Calculated properties

Formula & Symmetry & Method & Mean refractive index change per unit pressure [10⁻³ per GPa] & Maximum stress-optic coefficient [per TPa] & Highest AO figure of merit for longitudinal acoustic waves [10⁻¹⁵ s³/kg] \\
\hline
rhombohedral KCN & R$\bar{3}$m & r2SCAN & 21.21 & 32.84 & 8.60 \\